{"compound": "RhPtCuAl", "space_group": "F-43m", "system": "at 9 GPa", "method": "WC", "near-Fermi-level density of states (DOS, window half-width ≈ 0.2 eV) [states/eV per atom]": 0.674, "average Fermi velocity [10⁵ m/s]": 4.056}
{"compound": "tetragonal Si9 Sn1", "space_group": "I-4, No. 82", "method": "GFN1-xTB (tight binding)", "lowest ω_opt(Γ) (< 0 if imaginary) [cm-1]": 98.94}